Simulation summary

Task: estimate the r²SCAN result for PRbSZn<sub>2</sub> [No. 107].
Answer: magnetic moment 0.00 μB per atom